First-principles data

Calculations on Mo3TeSe4S [P3m1, #156] with r2SCAN+rVV10 yield a density of 6.73 g/cm³, an energy above competing phases of 29 meV/atom, a cohesive energy of 4.51 eV/atom and a states at Fermi level of 0.03 per eV per atom.
Calculations on Fe3VO6 [Ima2, #46] with r2SCAN+U yield an energy of formation of -1.87 eV per atom.